Calculated properties

triclinic Rb₂Sb₂Se₃S (space group P1), Te_Sb defect, site 1a at 0.57 0.44 0.99, in the growth that favours it most / r²SCAN+rVV10 with HSE06 band edges / formation energy with Fermi level in mid gap 0.33 eV
cubic MgO (space group Fm3̄m), nearest-neighbor B_Mg–Na_Mg pair / HSE06 (remark: some electrons of B_Mg(-2) may be the host's own) / binding energy (positive if they attract) (Fermi level at the conduction band's bottom) -0.06 eV
orthorhombic Ta₂MgO₆ (space group Pbcn), Taᵢ defect / r²SCAN with HSE06 band edges (remark: further charges may be stable) / transition level above valence band (+1/0) 4.80 eV / transition level below conduction band (+1/0) 0.96 eV / transition level above valence band (0/-1) 4.81 eV / transition level below conduction band (0/-1) 0.95 eV / transition level above valence band (-1/-3) 5.15 eV / transition level below conduction band (-1/-3) 0.61 eV
(201̄)-oriented monoclinic SnTe₂S₆ surface (space group C2/m), outermost layer 2 S, subsurface S, from the bulk band edges / HSE06 / electron affinity 5.06 eV
monoclinic CuSrAs₂O₇ (space group P2₁/c), neutral V_Sr defect, Sr-rich / r²SCAN / unrelaxed formation energy 11.88 eV / change of net moment 2 μB
(011)-oriented orthorhombic AgC₂N₃ surface (space group Pnma), outermost layer CN₂, subsurface AgC, from the bulk band edges / r²SCAN+rVV10 / ionization potential 6.35 eV
(101̄7)-oriented calcite-type ScBO₃ surface (space group R3̄c), outermost layer half a layer of ScO₂, subsurface BO, from the bulk band edges / r²SCAN / electron affinity 2.61 eV
beta-Ga₂O₃ (space group C2/m), nearest-neighbor In_Ga–In_Ga pair / HSE06 (remark: shallow levels aren't counted) / only stable charge 0 e